elementary step COOH* + * → CO* + OH* on Mo(111)
functional: harmonic transition-state theory on RPBE//rev-vdW-DF2
log10 of the forward rate constant in s⁻¹ (200 °C): 11.9
log10 of the forward rate constant in s⁻¹ (300 °C): 12.2
log10 of the forward rate constant in s⁻¹ (400 °C): 12.4
log10 of the backward rate constant in s⁻¹ (300 °C, per site at unit coverages): 3.1

N-substituted SrTiO3 perovskite (2 N replacing O, 1 O vacancy, 4-f.u. cell), stress-free P1 structure, lowest-energy arrangement identified
functional: r²SCAN+rVV10
remark: not checked against measurements
mean bond length of Sr: 2.719 Å
shortest bond of Sr: 2.527 Å
effective coordination number of Sr: 9.8
largest displacement of Sr from its ideal site: 0.18 Å
mean bond length of Ti: 1.930 Å
shortest bond of Ti: 1.780 Å